Calculated properties

Formula, Space group, Case, Method, Remark, Result
the gas-phase dissociative ionization e⁻ + MoCl(CO)5 → Mo(CO)5 + Cl⁺ + 2 e⁻, -, -, ωB97M-V//ωB97X-D3(BJ), not checked against measurements, thermodynamic threshold (T = 0 K) 15.81 eV
a-SiO2 with a surface OH coverage of 4.1 per nm², -, "reaction OH* + Si(nBu)(OH)3 → C4H11O3Si* + H2O (Si(nBu)(OH)3 = butyltrihydroxysilane), supercell area of 1.45 nm²", HSE06-D3(BJ)//r2SCAN+rVV10, not checked against measurements; one patch of a glass that a learned potential made; the reference surface relaxed to a lower form; the slab has a lower form, energy change of reaction from isolated reactants to adsorbed products -0.92 eV; ΔE_rxn (separated reactants → separated products) -0.69 eV; energy required to desorb the gaseous product 0.23 eV
the gas-phase reaction BH2(SMe) → BH + MeSH, -, -, ωB97M-V//PBE0-D3(BJ), not checked against measurements; the saddle lies below the separated products; the program warned about an electronic state, "ΔH‡ (298 K), one step 414.3 kJ mol⁻¹; single-step barrier height in Gibbs free energy at 298 K and 1 bar 413 kJ mol⁻¹; single-step barrier height in Gibbs free energy at 500 K and 1 bar 411 kJ mol⁻¹; single-step barrier height in Gibbs free energy at 700 K and 1 bar 410 kJ mol⁻¹"
"Ir(111)-(2×2)-O (θ = 1/4, fcc sites)", -, "O atom (in C2H5O; bonded to C, and to Ir of the surface) of reacted Si(OEt)4 (split into C6H15O3Si (on Ir and O) and C2H5O (on Ir)), adsorbate coverage of 0.98 per nm²", r2SCAN ΔSCF on r2SCAN+rVV10 geometries, not checked against measurements; other products may be lower, "core-level O 1s binding-energy shift (relative to O bonded to C and Si in gaseous Si(OEt)4, after adding the adsorbate-free surface's work function) -2.29 eV; initial-state part of the O 1s shift (relative to O bonded to C and Si in gaseous Si(OEt)4, after adding the adsorbate-free surface's work function) 1.51 eV; final-state (screening) part of the O 1s shift (relative to O bonded to C and Si in gaseous Si(OEt)4, after adding the adsorbate-free surface's work function) -3.80 eV"
non-crystalline In–Ga–Zn oxide with [In]:[Ga]:[Zn] = 2:3:1, -, "O atom (bonded to 1 In, 2 Ga and 1 Zn; to 2 Ga and 1 Zn without the defect; 3.12 Å from the defect) at an O vacancy (charge +2; the missing O was bonded to 2 Ga and 1 Zn; nearest metals Zn at 1.6 Å, Ga at 2.4 Å, Ga at 2.7 Å, Zn at 3.5 Å and Ga at 3.5 Å)", LAK on r2SCAN geometries, such values missed their lab check; a learned potential made the glass, ¹⁷O NMR quadrupolar coupling parameter C_Q 2.89 MHz
F-terminated m-HfO2(-111) (18.3 F nm⁻²), -, "etch step *HfF5 + *O + HF(g) + HF(g) → *HfF5-F + *O-H + HF(g) (HF splitting its H-F bond over HfF5 and O, with a second HF as the proton's relay), cell area 1.31 nm²", r2SCAN+rVV10, "not checked against measurements; the surface is metastable, as it has a lower form", E_coads of both molecules before reaction (negative if bound) -1.64 eV
amorphous InGaZnO4 of low density (5.24 g/cm³), -, "O atom (bonded to 1 In and 2 Ga; to 2 In and 2 Ga without the defect; 3.15 Å from the defect) at an O vacancy (charge +2; the missing O was bonded to 2 In and 2 Zn; nearest metals Zn at 2.3 Å, In at 2.5 Å, Zn at 3.1 Å, Ga at 3.3 Å and In at 3.3 Å)", LAK on r2SCAN geometries, such values missed their lab check; a learned potential made the glass, ¹⁷O NMR quadrupolar coupling parameter C_Q 2.81 MHz
gas-phase dissociative ionization e⁻ + ZrCp(OH)3 → ZrCp(OH)2⁺ + OH + 2 e⁻, -, -, r2SCAN-D4//ωB97X-D3(BJ), not checked against measurements, thermodynamic threshold (T = 0 K) 10.93 eV
bare Ru(0001), -, "HfCl4 adsorbed on a full inhibitor layer of aniline (bound by aniline → C6H6N* + ½ H2; 1.9 per nm²), 1.57 nm² cell, gas at 10 Pa", transition-state theory on optB88-vdW//r2SCAN+rVV10, not checked against measurements; with estimated vibrations, "log10 of the fractional coverage of physisorbed or chemisorbed intact molecules in equilibrium with the gas at 250 °C, not counting reactions 0.0"
TiSi2, #70, "B randomly substituted for Si, defect-to-lattice-site ratio 6.2:100, corresponding to 9% of the silicon positions", PBEsol, -, "RMS atomic displacement from lattice sites 0.15 angstrom; largest principal strain against the perfect crystal at equal volume (in any cell, uncertain by up to 2 points) 0.4 %"
[Ru(NH2OH)(OH)(H2O)4]2+ (solvent: water), -, "octahedral, doublet, ligand bound by 1 amine N, protonated at O on N; ligand, in any protonation state: hydroxylamine", B3LYP-D4/C-PCM with 12 explicit outer waters, a structure keeps a stray imaginary mode, dav(Ru–N_amine) 2.065 angstrom; mean Ru–OH bond distance 1.972 angstrom; mean Ru–O(water) bond distance 2.091 angstrom; no. of H-bonds donated to outer H₂O 10; no. of H-bonds accepted from outer H₂O 4
gaseous RuF3⁻, -, "quintet, anion of: ruthenium trifluoride", ωB97X-D3(BJ), -, ZPVE 0.102 eV